amorphous In-Ga-Zn oxide (In:Ga:Zn = 2:1:2), O atom (bonded to 1 In, 1 Ga and 2 Zn; 3.70 Å from the defect) at an O vacancy (charge +2; the missing O was bonded to 2 In and 1 Zn; nearest metals In at 2.2 Å, In at 2.3 Å, Zn at 2.5 Å, Zn at 2.9 Å and Ga at 3.5 Å) / r2SCAN meta-GGA (remark: not checked against measurements; a learned potential made the glass; without the cell's charged background, about 0.2 eV higher per unit of positive charge; with the core hole its sign may differ) / O 1s binding energy shift without final-state effects, relative to the O average in the defect-free film: 0.42 eV / initial-state O 1s core-level binding energy shift relative to the same atom in the defect-free structure: 0.13 eV
amorphous In-Ga-Zn oxide (In:Ga:Zn = 3:1:2), O atom (of a hydroxyl; neighbours Ga at 1.83 Å (which has 4 O), In at 2.19 Å (6 O); H at 0.973 Å; 0.97 Å from the defect) at interstitial H (charge -1; as a hydroxyl; nearest metals Ga at 2.3 Å, In at 2.6 Å, In at 2.8 Å, In at 2.8 Å and Ga at 3.0 Å) / r2SCAN meta-GGA (remark: not checked against measurements; a learned potential made the glass; it may ionize in a larger cell; metals trap two of the electrons, and in HSE06 such forms are almost never as stable as charge +1; without the cell's charged background, about 0.2 eV higher per unit of positive charge; with the core hole its sign may differ) / O 1s binding energy shift without final-state effects, relative to the O average in the defect-free film: 0.57 eV / initial-state O 1s core-level binding energy shift relative to the same atom in the defect-free structure: 0.45 eV
a-GaZnO (Ga:Zn = 1:2), O atom (bonded to 2 Ga and 1 Zn; 3.43 Å from the defect) at interstitial H (charge -1; as a hydroxyl; nearest metals Zn at 2.4 Å, Zn at 2.6 Å, Zn at 2.6 Å, Zn at 2.6 Å and Zn at 2.7 Å) / r2SCAN meta-GGA (remark: not checked against measurements; a learned potential made the glass; metals trap two of the electrons, and in HSE06 such forms are almost never as stable as charge +1; includes a lasting rearrangement of the glass; without the cell's charged background, about 0.2 eV higher per unit of positive charge; with the core hole its sign may differ) / O 1s binding energy shift without final-state effects, relative to the O average in the defect-free film: 0.04 eV / initial-state O 1s core-level binding energy shift relative to the same atom in the defect-free structure: 0.06 eV
a-InZnO (In:Zn = 1:3), O atom (bonded to 1 In and 3 Zn; 3.39 Å from the defect) at an O vacancy with one H 3.7 Å away (charge -1; as H on metal; the missing O was bonded to 4 Zn; the metals nearest to the vacant site are Zn at 1.3 Å, Zn at 1.7 Å, Zn at 1.7 Å, Zn at 2.8 Å and In at 3.3 Å) / r2SCAN meta-GGA (remark: not checked against measurements; a learned potential made the glass; it may ionize in a larger cell; metals trap two of the electrons, and in HSE06 such forms are almost never as stable as charge +1; includes a lasting rearrangement of the glass; without the cell's charged background, about 0.2 eV higher per unit of positive charge; with the core hole its sign may differ) / O 1s binding energy shift without final-state effects, relative to the O average in the defect-free film: 0.16 eV / initial-state O 1s core-level binding energy shift relative to the same atom in the defect-free structure: 0.12 eV